## Al in place of one Si atom 0.5 Å below the Si/Ti-terminated C54-TiSi2(131) surface, axes a < b < c
r²SCAN+rVV10 on rescaled rev-vdW-DF2 geometries results
remark: the same calculation in rev-vdW-DF2 missed its lab check on pure metals
substitutional formation energy E_form (Al supplied by solid aluminum, Si removed to solid silicon): 0.05 eV
energy of segregation from the corresponding site 4.6 Å deep to this site (negative if favorable): -0.35 eV

## freestanding ZrO₂ membrane with (100) faces and 8 cation layers, derived from the tetragonal P42/nmc polymorph, 3 adsorbed H₂O per face per 37 Å² surface unit cell, indices based on a 3.6 × 3.6 × 5.2 Å unit cell
r²SCAN on r²SCAN+rVV10 geometries results
remark: not checked against measurements; some molecules are loosely bound and turn easily; sensitive to the arrangement of H
magnitude of the vacuum-level step across the film: 0.01 eV

## tungstenite (tungsten disulfide) (P6₃/mmc, no. 194), S-site Sn
G0W0@r²SCAN + r²SCAN+rVV10 relaxation energies results
remark: not converged with the cell's size; not checked against measurements
(2−/−) level relative to the valence band maximum: 1.20 eV

## freestanding (100)-oriented rutile TiO₂ (P42/mnm) film 6 cation layers thick, double-sided adsorption, 8 H₂O per side per (2×2) cell of 54 Å²
r²SCAN+rVV10 results
remark: not checked against measurements; some molecules are loosely bound and turn easily; sensitive to the arrangement of H
magnitude of the vacuum-level step across the film: 0.02 eV
ionization energy shift with respect to the bare film (referenced to the bulk band edge, average of both faces): -1.47 eV

## amorphous SiO₂ film surface with an areal OH density of 4.1/nm², reaction O-[C8H11O2Si]* + MoCl5 → O-MoCl4* + [C8H11O2Si]Cl at a full inhibitor layer of trimethoxy(phenyl)silane (bound by SiPh(OMe)3 + H* → SiC8H11O2* + CH4O; 2.1 per nm²), cell footprint 1.45 nm²
r²SCAN+rVV10 results
remark: an unconfirmed saddle; one patch of a glass that a learned potential made; the slab has a lower form
net Bader charge of the reacting O atom at the TS: -1.46 e
net Bader charge of the reacting Si atom at the TS: 3.06 e
net Bader charge of the reacting Mo atom at the TS: 2.19 e
net Bader charge of the reacting Cl atom at the TS: -0.59 e

## am-InGaZnO₄, O atom (bonded to 2 Ga and 1 Zn; 3.00 Å from the defect) at interstitial H (charge +1; as a hydroxyl; nearest metals In at 2.6 Å, Ga at 2.7 Å, Zn at 2.7 Å, Zn at 2.8 Å and Ga at 3.0 Å)
r2SCAN meta-GGA results
remark: not checked against measurements; a learned potential made the glass; without the cell's charged background, about 0.2 eV higher per unit of positive charge; with the core hole its sign may differ
initial-state ΔBE(O 1s) vs. the O mean in the defect-free film: 0.55 eV
initial-state O 1s core-level binding energy shift relative to the same atom in the defect-free structure: 0.34 eV

## elementary step cyclo[CH(SiI₂)CHCHCHCH]* → c-C5H5* + SiI₂* on the nickel-terminated δ-Ni₂Si(100) surface (cell with b < a < c)
RPBE//rev-vdW-DF2 results
activation barrier relative to the adsorbed reactant: 1.29 eV

## wurtzite gallium nitride, Ga-site Rh, defects of charge +2 at 1×10²⁰ cm⁻³, no scattering by free electrons or holes, mean over crystal directions
HSE06 (partly with r²SCAN force constants) + T-matrix and Boltzmann transport results
remark: the same calculation in r2SCAN missed its lab check on dopants that give free carriers; the defect's scattering is probably a little low; from a small supercell, whose images affect the defect strongly
lattice thermal conductivity κL at 300 K including only the force-constant perturbation of the defect: 159 W/(m K)

## zincblende indium phosphide, In-site Bi, uncharged
r2SCAN meta-GGA results
separation between the bismuth atom and each of its 4 nearest phosphorus atoms: 2.76 Å
k_stretch(Bi–P) for the 4 nearest P atoms: 4.5 eV/Å²

## conversion of the ring species cyclo[CCH(O)CH₂CH₂CCHCH₂CH₂]* to cyclo[CCH(O)CH₂CH₂CCHCH₂CH]* with release of H* onto Ru(0001)
r²SCAN+rVV10//rev-vdW-DF2 results
remark: the same calculation in rev-vdW-DF2 missed its lab check
activation barrier relative to the adsorbed reactant: 0.37 eV

## freestanding (001)-oriented film of GeO₂ in the α-PbO₂ structure (Pbcn, 4 cation layers thick), indices in the a, b, c = 4.3, 5.3, 4.8 Å setting, adsorbate-free
r²SCAN on r²SCAN+rVV10 geometries results
remark: not checked against measurements; it may have no barrier to the lower form; only metastable
specific surface energy (mean of both faces): 1.7 J/m2
relative energy with respect to the bulk rutile phase (P42/mnm): 721.7 meV per cation
magnitude of the vacuum-level step across the film: 0.00 eV

## reaction Mo((CH3)3CN)2(N(CH3)2)(NH2)* → Mo((CH3)3CN)2(NH2)* + N(CH3)2* on Mo/N-terminated β-Mo2N(001)
harmonic transition-state theory on optB88-vdW//rev-vdW-DF2 results
remark: the same calculation in rev-vdW-DF2 missed its lab check on barriers; the program warned about an electronic state
decadic logarithm of the forward rate coefficient in s⁻¹ at 200 °C: 1.2
decadic logarithm of the forward rate coefficient in s⁻¹ at 300 °C: 3.4
decadic logarithm of the forward rate coefficient in s⁻¹ at 400 °C: 5.0
log10 of the reverse rate constant in s⁻¹ at 300 °C, per site at unit coverages: 8.2

## gaseous ZnH(NEt2), name: (diethylamido)hydridozinc
ωB97M-V//ωB97X-D3(BJ) results
remark: not checked against measurements
vertical ionisation energy (VIE): 7.56 eV
adiabatic ionisation potential (AIP): 7.35 eV

## Ba-substituted Pbca HfO₂ (antipolar orthorhombic), Ba/(all cations) = 3.12%, compensating O vacancy site fraction = 1.56%, epitaxially strained to the (001) plane of the polar phase at +2% biaxial strain, in its own lowest-energy orientation, single Hf₃₁BaO₆₃ SQS
GGA-PBEsol results
remark: not checked against measurements
pseudocubic lattice parameter, shortest axis: 4.931 Å
intermediate pseudocubic lattice parameter: 5.121 Å
longest pseudocubic lattice constant: 5.354 Å

## oxidation of the Si-Ge bond in the SiGe cluster model SiHF₂-GeH₃ by aqueous peracetic acid, extra explicit H2O: 3, etchant: 1 mol/L, reaction type: multistep oxidation
PBE0-D3(BJ)/SMD//B3LYP-D4 results
remark: this method missed its lab check; the change with temperature is unreliable; ωB97M-V's barriers for Ge and SiGe are far above those from measured etch rates
lg(k/s⁻¹) per bond from Eyring theory at 80 °C and c(etchant) = 1 mol/L: 5.4

## Al₂O₃(0001) (α phase, bare surface), ligand transfer O* + BBr3 → O-BBr2* + Br*, which hands Br to a top Al atom (originally bonded to 3 O), simulation cell with a 1.37 nm² cross-section parallel to the surface
transition-state theory on r²SCAN+rVV10 results
remark: not checked against measurements
common logarithm of the elementary-step rate constant in s⁻¹ at 150 °C, referenced to the adsorbed state: 11.4
common logarithm of the elementary-step rate constant in s⁻¹ at 250 °C, referenced to the adsorbed state: 11.7
common logarithm of the elementary-step rate constant in s⁻¹ at 350 °C, referenced to the adsorbed state: 11.9

## CH₂CHC* dissociation to CHCHC* + H* on the (110) face of the γ phase of TiAl, Al-terminated
r²SCAN+rVV10//rev-vdW-DF2 results
remark: the same calculation in rev-vdW-DF2 missed its lab check; the slab's lower magnetic state isn't used
activation barrier relative to the adsorbed reactant: 0.77 eV

## gas-phase protolysis MoH2Cp2 + HI → MoHCp2I + H2
PW6B95-D3(BJ)//ωB97X-D3(BJ) results
remark: the same calculation in ωB97M-V missed its lab check on transition metals' reaction enthalpies
enthalpy change from reactants to products at 298 K: -83.1 kJ/mol

## amorphous Si₃N₄ with 4.3 NH₂ and 4.3 NH per 100 Å² of surface, reaction N-H* + SiHCl3 → N-SiHCl2* + HCl, cell footprint 1.16 nm²
HSE06-D3(BJ)//r²SCAN+rVV10 results
remark: r2SCAN+rVV10 missed its lab check on barriers; includes a surface proton's move; its edge-sharing tetrahedra may be unusually reactive; one patch of a glass that a learned potential made; the slab has a lower form
activation energy from the adsorbed state: 0.57 eV

## the gas-phase ion-pair formation e⁻ + Te(OH)(OMe) → Te(OMe)⁺ + OH⁻ + e⁻
CCSD(T)//ωB97X-D3(BJ) results
remark: not checked against measurements
thermochemical threshold at 0 K: 9.43 eV

## zincblende gallium arsenide (F4̄3m, no. 216), Ga-site Na
DD-RSH-CAM results
remark: a further charge may be stable
highest stable charge state: 0.00 e
lowest stable defect charge state: -2 e

## P-4m2 phase of Si₃Ge with bismuth substituted for 2.08% of its germanium atoms (2.5×10²⁰ dopants per cm³), neutral dopants arranged periodically in an ordered alloy, fixed undoped r2SCAN cell, without spin-orbit interaction
LAK on r²SCAN geometries results
remark: not checked against measurements; the sampled k-points may miss some valleys
penetration of the Fermi level into the conduction band: 0.232 eV

## SiO2 on Si(110), Si dangling bond (backed by three Si, a centre of the Pb family) (charge +1; 1.3 Å into the Si from the interface; nearest its centre are Si at 0.0 Å, Si at 2.3 Å and Si at 2.3 Å) in a stack
PBEsol on HSE06 geometries results
remark: atoms' shifts narrowly missed their lab check; one small model of the interface
defect-induced initial-state O 1s core-level shift for one atom 4.1 Å from the defect center: 0.33 eV
defect-induced initial-state Si 2p core-level shift for one atom 4.2 Å from the defect center: 0.30 eV

## Si₄₂C₁₀O₆₄ model of amorphous silicon oxycarbide containing 9 at.% carbon and no hydrogen, one Cl2 molecule
r²SCAN+rVV10 results
remark: not checked against measurements; the glass is a bond-switching model; for the intact gas, which may also react with the glass
median over 5 cells of the minimum solution energy (relative to the free gas, negative if bound): -0.65 eV
energy of solution from the free gas into the most stable site, zero-point energy included (negative if bound, median of 5 simulation cells): -0.63 eV

## polar orthorhombic (Pca21) Hf0.5Zr0.5O2 with Ti on 6.25% of the cation sites, (111) film at -1% biaxial strain, one quasi-random Hf15Zr15Ti2O64 cell, uniform polarization reversal with oxygen crossing the cation planes, through Pbcm
DFT-LDA results
remark: the same calculation in r2SCAN+rVV10 missed its lab check; real films switch at far lower fields
forward-switching intrinsic Ec, from the steepest gradient of the energy–polarization path: 15.9 MV/cm
intrinsic coercive field from max. dE/dP along the path, backward switching: 16.2 MV/cm

## the reaction CH3C* → CH2C* + H* on Si-terminated PtSi(011) (axes b < a < c)
r²SCAN+rVV10//rev-vdW-DF2 results
remark: not checked against measurements; the surface itself rearranges
reaction energy for separately adsorbed reactants and products: -0.12 eV

## amorphous multicomponent oxide with In, Ga and Zn cations in a mole ratio of 5:1:6, In atom (neighbours O at 2.08, 2.13, 2.18, 2.26, 2.28 and 2.44 Å; nearest metal In at 3.17 Å; 1.74 Å from the defect) at an O vacancy (charge +2; the missing O was bonded to 4 In; nearest metals In at 1.7 Å, In at 2.1 Å, In at 2.3 Å, In at 2.5 Å and Zn at 3.2 Å)
r2SCAN meta-GGA results
remark: not checked against measurements; a learned potential made the glass; includes a lasting rearrangement of the glass; without the cell's charged background, about 0.2 eV higher per unit of positive charge; with the core hole its sign may differ
initial-state ΔBE(In 1s) vs. the In mean in the defect-free film: 0.24 eV
initial-state In 1s core-level binding energy shift relative to the same atom in the defect-free structure: 0.75 eV

## gas-phase reaction AsH2(NCO) → AsH2 + NCO
ωB97M(2)//PBE0-D3(BJ) results
remark: not checked against measurements
bond dissociation enthalpy at 298 K: 315.7 kJ/mol

## amorphous multicomponent oxide with In, Ga and Zn cations in a mole ratio of 3:2:1, In atom (bonded to 5 O; 3.49 Å from the defect) at interstitial H (charge +1; as a hydroxyl; nearest metals Ga at 2.4 Å, Ga at 2.7 Å, In at 2.8 Å, Ga at 3.1 Å and Ga at 3.4 Å)
r2SCAN meta-GGA results
remark: not checked against measurements; a learned potential made the glass; without the cell's charged background, about 0.2 eV higher per unit of positive charge; with the core hole its sign may differ
initial-state ΔBE(In 1s) vs. the In mean in the defect-free film: 0.51 eV
initial-state In 1s core-level binding energy shift relative to the same atom in the defect-free structure: -0.01 eV

## free-standing (001) slab of polar orthorhombic (Pca21) Hf₀.₅Zr₀.₅O₂ with 6 cation layers, polar axis c, Hf and Zr in alternate planes, at +3% biaxial strain, with 1 × (OH⁻ added on the positive face and H⁺ added on the negative face) per 28 Å² cell
LDA on r²SCAN+rVV10 geometries results
remark: not checked against measurements
bulk energy change from the unstrained monoclinic (P21/c) phase to the parent crystal at the slab's strain: 170.2 meV per cation

## In3 Mg1 (Pm3̄m, no. 221), r2SCAN-relaxed structure
GGA-PBEsol results
average carrier speed at the Fermi level: 14.4 ×10⁵ m/s

## neutral Ga atom interacting with a neutral Lu atom in vacuum, lowest-energy state found, with respect to the isolated atoms
scalar-relativistic MP2 results
remark: not checked against measurements
interaction energy at a separation of 1.6 Å: 12.64 eV
interaction energy at a separation of 2 Å: 1.805 eV
interaction energy at a separation of 2.2 Å: -0.243 eV
interaction energy at a separation of 2.4 Å: -1.044 eV